{"formula": "La2TeSeHF", "sg": "No. 44", "xc": "DFT (PBEsol)", "remark": "doubtful", "one-third of the trace of the high-frequency dielectric tensor": 8.279, "directionally averaged long-wavelength refractive index": 2.877}
{"formula": "BiBaO2Br", "sg": "No. 107", "case": "lattice fixed to that of BaBiO2I", "xc": "evGW0@r²SCAN", "theoretical Eg^dir [eV]": 3.535}
{"formula": "calcium pyroarsenate", "sg": "No. 2", "xc": "r2SCAN meta-GGA", "remark": "without LO-TO splitting", "ω_max(Γ) [cm-1]": 898}
{"formula": "Pd3TiSc2", "sg": "No. 65", "xc": "rMS-RPBEl", "remark": "doubtful: it includes the strain energy of another functional's geometry", "E_form [eV atom⁻¹]": -0.79}
{"formula": "SnSi2Ge3", "sg": "No. 8", "case": "(001) in-plane biaxial strain of +1%", "xc": "rVV10", "mean atomic volume [Å^3/atom]": 25.5}
{"formula": "ScGd3O", "sg": "No. 221", "case": "(001) in-plane biaxial strain of +1.2%", "xc": "r2SCAN meta-GGA", "remark": "not the ground state", "net spin moment [μB per atom]": 4.94}
{"formula": "SnGeO4", "sg": "Cmmm", "xc": "DFT (PBEsol)", "remark": "without LO-TO splitting", "ω_max(Γ) [cm-1]": 774}
{"formula": "Au2RbCs3P2", "sg": "No. 6", "xc": "DFT (PBEsol)", "lowest zone-center optical phonon frequency (negative if imaginary) [cm-1]": 32.66}
{"formula": "tin(II) sulfide", "sg": "No. 156", "case": "(0001) in-plane biaxial strain of +0.75%", "xc": "rev-vdW-DF2", "remark": "doubtful: it relaxed to a cell whose proportions differ from the given one's by over 8%", "strain energy [meV per atom]": 0.456, "direction-averaged in-plane stress σip (positive for tension) [GPa]": 0.394}
{"formula": "CsMg2GaSe4", "sg": "I-42m", "xc": "r²SCAN+D3(BJ)-ATM", "theoretical E_gap [eV]": 1.89}
{"formula": "Ag8Ni", "sg": "No. 139", "xc": "PBEsol+DMFT", "maximum long-time d-shell magnetic moment in the paramagnetic phase [Bohr magnetons]": 0.437, "maximum instantaneous local moment of a d shell [Bohr magnetons]": 0.985, "mass enhancement m*/m": 1.676}
{"formula": "Pt7Mn", "sg": "No. 225", "xc": "MACE-MPA-0 (machine-learned potential)", "remark": "not the ground state; without LO-TO splitting", "ω_max(Γ) [cm-1]": 194}
{"formula": "Nb2Ca3O8", "sg": "No. 12", "xc": "vdW-DF-C09", "remark": "doubtful: it relaxed to a cell whose proportions differ from the given one's by over 8%", "E_form [eV atom⁻¹]": -3.13}
{"formula": "ZnCuPtHf", "sg": "No. 216", "xc": "optB88-vdW", "electronic DOS in a window of about ±0.2 eV centered on the Fermi energy [states/eV per atom]": 0.565, "average Fermi velocity [10⁵ m/s]": 4.883}
{"formula": "Nb2MoAu2", "sg": "I4/mmm", "xc": "MACE-MPA-0 (machine-learned potential)", "Voigt–Reuss–Hill shear modulus [GPa]": 56.19, "Hill Young's modulus EH [GPa]": 150.7, "stiffness matrix element C11 [GPa]": 257.1, "stiffness matrix element C12 [GPa]": 138.8, "stiffness matrix element C13 [GPa]": 132.0, "stiffness matrix element C33 [GPa]": 158.4}
{"formula": "InYRbCsO4", "sg": "No. 10", "xc": "r2SCAN meta-GGA", "average nearest-neighbor distance at the 6-coordinate Y site [Å]": 2.311}
{"formula": "Ca2SeH2", "sg": "No. 139", "xc": "DFT-LDA", "harmonic average of the effective mass of holes over crystal directions [mₑ]": 0.675}
{"formula": "Mg2PtPd", "sg": "I4/mmm", "xc": "SCAN+rVV10", "E_form [eV atom⁻¹]": -0.93}
{"formula": "InAu2Sb", "sg": "Pm", "case": "+1.5% uniaxial strain along [010], other dimensions held", "xc": "HSE06 hybrid DFT", "remark": "doubtful: it relaxed to a cell whose proportions differ from the given one's by over 8%; without LO-TO splitting", "ω_max(Γ) [cm-1]": 137}
{"formula": "ordered Zr0.25Ti0.75B", "sg": "No. 25", "xc": "LAK", "electronic DOS in a window of about ±0.2 eV centered on the Fermi energy [states/eV per atom]": 0.583}
{"formula": "TaZr2SiC4", "sg": "No. 156", "case": "(11-20) in-plane biaxial strain of +3%", "xc": "MACE-MPA-0 (machine-learned potential)", "mean atomic volume [Å^3/atom]": 14.9}
{"formula": "Ga2AlAg3O6", "sg": "No. 12", "case": "+2% axial strain in the [001] direction", "xc": "QSGW", "theoretical Eg^dir [eV]": 3.261}
{"formula": "KAgTe", "sg": "P4/nmm", "xc": "BEEF-vdW", "mean atomic volume [Å^3/atom]": 32.4}
{"formula": "Pd2ZrO6", "sg": "No. 162", "case": "+1% axial strain in the [1-100] direction", "xc": "r2SCAN meta-GGA", "mean atomic volume [Å^3/atom]": 11.3}
{"formula": "Cu2Ca2SiGe", "sg": "No. 187", "xc": "DFT (PBEsol)", "lattice constant a [Å]": 4.099, "c lattice constant [Å]": 8.079, "calculated density [g/cm³]": 4.351, "avg. NN distance rNN [Å]": 2.610}
{"formula": "A15 trichromium silicide", "case": "(110) in-plane biaxial strain of -1.2%", "xc": "r2SCAN meta-GGA", "remark": "without LO-TO splitting", "ω_max(Γ) [cm-1]": 450}
{"formula": "ZrAg3NaSe4", "sg": "No. 215", "xc": "HLE16", "one-third of the trace of the high-frequency dielectric tensor": 4.103, "directionally averaged long-wavelength refractive index": 2.026, "Δn (ne − no)": 0.000}
{"formula": "Zn2Hg2BeSe5", "sg": "No. 119", "xc": "vdW-DF-cx", "E_form [eV atom⁻¹]": -0.44}
{"formula": "VTa3C2", "sg": "No. 6", "xc": "DFT (PBEsol)", "mean atomic volume [Å^3/atom]": 12.9}
{"formula": "Na2K2GeO4", "sg": "No. 12", "xc": "r²SCAN50", "theoretical Eg^dir [eV]": 5.249}
{"formula": "ordered ZnGa0.5Al0.5", "sg": "No. 12", "xc": "DFT-LDA", "E_form [eV atom⁻¹]": 0.05}
{"formula": "indium tantalate", "sg": "No. 65", "case": "[010]–[100] shear strain: +3%", "xc": "DFT (PBEsol)", "lowest zone-center optical phonon frequency (negative if imaginary) [cm-1]": 38.92, "one-third of the trace of the high-frequency dielectric tensor": 5.062, "directionally averaged long-wavelength refractive index": 2.250}